Simulation summary

harmonic transition-state theory on r2SCAN+rVV10//rev-vdW-DF2 run on the reaction Cu(cyclo[CCHCHCHCH])(P(CH3)3)* → Cu(P(CH3)3)* + cyclo[CCHCHCHCH]* on Al/Cu-terminated θ-CuAl2(101) (remark: the same calculation in rev-vdW-DF2 missed its lab check on barriers) finished: log10 of the forward rate constant in s⁻¹ (200 °C) = 10.1, log10 of the forward rate constant in s⁻¹ (300 °C) = 10.4, log10 of the forward rate constant in s⁻¹ (400 °C) = 10.7, log10 of the backward rate constant in s⁻¹ (300 °C, per site at unit coverages) = 5.9
harmonic transition-state theory on r2SCAN+rVV10//rev-vdW-DF2 run on the reaction CH3CH(CH3)NCHCH3* → CH3CH(CH3)NCCH3* + H* on Al/Cu-terminated η2-CuAl(001) (axes b < c < a) (remark: the same calculation in rev-vdW-DF2 missed its lab check on barriers) finished: log10 of the forward rate constant in s⁻¹ (200 °C) = 10.2, log10 of the forward rate constant in s⁻¹ (300 °C) = 10.8, log10 of the forward rate constant in s⁻¹ (400 °C) = 11.2, log10 of the backward rate constant in s⁻¹ (300 °C, per site at unit coverages) = 9.3, log10 of the reaction probability per collision from the gas (300 °C) = 0.0